Computed values

## TaPd₆Ag(113) [P4/mmm, #123]
DFT-r2SCAN results
surface energy: 1.6 J/m^2

## Zr₈O₂N₃(111̄) [C2/m, #12]
DFT-r2SCAN results
surface energy: 1.5 J/m^2

## Ag₂PbGeSe₄(011) [I222, #23]
r²SCAN+rVV10 results
surface energy: 0.4 J/m^2

## Sc₇As₂Te₂(010) [Imm2, #44]
DFT-r2SCAN results
surface energy: 0.8 J/m^2

## Fe₈Ni(111̄) [C2/m, #12]
DFT-r2SCAN results
surface energy: 2.6 J/m^2

## Zr₅Sn₃Si(213̄0) [P6₃/mcm, #193]
DFT-r2SCAN results
surface energy: 1.6 J/m^2

## CsK3Li12Si4O16 [I4/m], (001) surface
DFT-r2SCAN results
surface energy: 0.6 J/m^2

## CsAg₂BiS₃(110) [P2₁/c, #14]
r²SCAN+rVV10 results
surface energy: 0.3 J/m^2

## TiMoTc(111) [Cmcm, #63]
r²SCAN+rVV10 results
surface energy: 3.5 J/m^2

## MoIn₃Al₈Sb₁₂(231) [P1, #1]
DFT-r2SCAN results
remark: may be polar
surface energy: 0.6 J/m^2

## Sr24Hf6O35S [P1], (120) surface
DFT-r2SCAN results
surface energy: 0.8 J/m^2

## SnGeO4 [P-421m], (100) surface
r²SCAN+rVV10 results
surface energy: 1.5 J/m^2